1. C15 HfCo$_{2}$: DFT-r2SCAN J$_{s}$ 0.58 T, spin polarization at E$_{F}$ 8 %